Calculated properties

Crystal & Symmetry & Theory & Remark & Energy relative to the composition-weighted average of Ag$_3$Cl$_5$ and Ag$_3$Br$_5$ in their C2/m forms [meV atom⁻¹] \\
\hline
Ag$_3$Br$_3$Cl$_2$ & Cm & TM & doubtful: it includes the strain energy of another functional's geometry & 2.604 \\